First-principles data

We ran optB88-vdW//rev-vdW-DF2 on the reaction CH3CHCH2* → CH2CHCH2* + H* on Si-terminated PtSi(011) (axes b < a < c) precovered with 12.7 Pt per nm² (1.58 nm² surface supercell) (remark: the same calculation in rev-vdW-DF2 missed its lab check on clean surfaces' barriers; the layer has a lower arrangement that the search missed; the surface itself rearranges; counts from the reactant's rearranged layer; the layer is metastable) and found that its transition-state energy relative to the gas-phase reactant is -0.46 eV. When the elementary step *SiCl2F2 → *SiClF2 + *Cl on the Ni/Si-terminated (010) facet of NiSi in the cell setting with b < a < c is calculated with RPBE//rev-vdW-DF2, the transition-state energy relative to the gas-phase reactant is 0.92 eV. When the reaction Ir(MeCp)(chd)* → Ir(cyclo[CH2CHCHCHCHCH])(MeCp)* + H* on Ir(211) precovered with 7.7 NH per nm² (1.82 nm² cell, chd: 1,3-cyclohexadiene) is calculated with rev-vdW-DF2 (remark: this method missed its lab check on clean surfaces' barriers; the barrier may be far too high, as the path may not begin at the reactant's lowest pose; the barrier may be too low, as DFT didn't follow the whole path; DFT didn't follow the whole path), the transition-state energy relative to the gas-phase reactant is -0.16 eV. We ran RPBE//rev-vdW-DF2 on HCOOH* dissociation into HCO* and OH* on I-precovered Mo(110) (5.3 I/nm²) (1.12 nm² surface supercell) (remark: the layer rearranges into a higher form than its reference, and a lower one may exist; any barrier to entering the layer is left out) and found that its transition-state energy relative to the gas-phase reactant is 0.76 eV. When the reaction AlCl3* → AlCl2* + Cl* on Al/Sc-terminated Al3Sc(111) precovered with 3.0 (Cp) per nm² (2.03 nm² surface supercell) is calculated with r²SCAN+rVV10//rev-vdW-DF2 (remark: the same calculation in rev-vdW-DF2 missed its lab check on clean surfaces' barriers; the saddle has no imaginary mode on a rigid slab; the surface itself rearranges; may include a further rebuilding of the surface), the transition-state energy relative to the gas-phase reactant is -1.11 eV. When the reaction Al(CH3)2Cl* → Al(CH3)Cl* + CH3* on Al/Ni-terminated NiAl(110) precovered with 3.0 Me-amd per nm² (1.64 nm² cell, Me-amd: N,N'-dimethylacetamidinate) is calculated with rev-vdW-DF2 (remark: this method missed its lab check on clean surfaces' barriers; any barrier to entering the layer is left out), the transition-state energy relative to the gas-phase reactant is 0.30 eV. When RuOF4* → RuF4* + O* on Ru(0001) precovered with 15.7 Zn/nm² (1.02 nm² surface supercell) is calculated with r²SCAN+rVV10//rev-vdW-DF2 (remark: the same calculation in rev-vdW-DF2 missed its lab check on clean surfaces' barriers; the barrier may be far too high, as the path may not begin at the reactant's lowest pose), the transition-state energy relative to the gas-phase reactant is -3.41 eV. When the reaction Cu(Me-amd)* → Cu* + Me-amd* on Al-terminated θ-CuAl2(001) precovered with 6.8 CH3 per nm² (1.46 nm² cell, Me-amd: N,N'-dimethylacetamidinate) is calculated with optB88-vdW//rev-vdW-DF2 (remark: the same calculation in rev-vdW-DF2 missed its lab check on clean surfaces' barriers; the saddle has no imaginary mode on a rigid slab; the surface itself rearranges; the layer rearranges into a higher form than its reference, and a lower one may exist), the transition-state energy relative to the gas-phase reactant is -3.39 eV.